Computed values

SrCaPd2In4 in No. 38 by r2SCAN => absorption cross section per particle volume (C_abs/V) for a small sphere immersed in water, 400 to 700 nm 18 μm²/μm³, absorption cross section per particle volume (C_abs/V) for a small sphere immersed in water, 700 to 1350 nm 6.1 μm²/μm³
YHf3Ru4 in No. 166 by r2SCAN => Bader partial charge averaged over Y sites 1.54 e, Bader partial charge averaged over Hf sites 1.55 e, Bader partial charge averaged over Ru sites -1.55 e
Zr4WC5 in No. 166 by r2SCAN => Zr 4d partial density of states at the Fermi level per eV per Zr atom 0.13, W 5d partial density of states at the Fermi level per eV per W atom 0.93, C 2p partial density of states at the Fermi level per eV per C atom 0.17
Na3NpGe2Se6 in No. 12 by r2SCAN+rVV10 => shortest Ge–Se distance 2.77 angstrom, shortest Np–Se distance 2.80 angstrom, shortest Na–Se distance 2.96 angstrom